Computed values

4H-SiC, complex of a Cl dopant on a C site and a Mg dopant on a Si site, 4H polytype, charge 0, spin 1/2, on the hexagonal site of C and the quasi-cubic site of Si, about C1 symmetry, nucleus: Si with 4 C at 1.88 to 1.89 Å and 1 Si at 2.61 Å, 2.61 Å from the atom with the most spin | PBEsol on HSE06 geometries (remark: the isotropic part lacks core polarization) | Si-29 contact hyperfine constant -32.7 MHz | ²⁹Si anisotropic hyperfine parameter b (with A∥ = a + 2b) -1.44 MHz